DFT results

Pd2Ta5Mo2N6 (R3m) | r2SCAN+rVV10 | net magnetization 0.00 μB/atom
double perovskite LiBa2ReO6 (Fm-3m) | DFT-r2SCAN | shear modulus G 49 GPa | Young's modulus (Y) 125 GPa
Zn9In(CN2)10 (P1) | DFT-r2SCAN | volume per atom 13.2 A^3/atom
TcAlGe (C2/c) | DFT-r2SCAN | net magnetization 0.00 μB/atom